compound  symmetry  theory  result
BiY3Tl4Se8  R-3m  r2SCAN+rVV10  per-atom electron population of the occupied Tl(6s) states 1.9; mean energy of the filled thallium 6s states measured from the valence band edge -4.93 eV; per-atom electron population of the occupied Tl(6p) states 0.9; per-atom electron population of the occupied Y(4d) states 1.8; per-atom electron population of the occupied Bi(6s) states 2.0; mean energy of the filled bismuth 6s states measured from the valence band edge -10.70 eV
Ti4CrS8  R-3m  r2SCAN  μ_Cr 3.25 μ_B